Simulation summary

r²SCAN run on Cu2AlSi2 (space group P4/nmm, No. 129) finished: V/N = 14.2 A^3/atom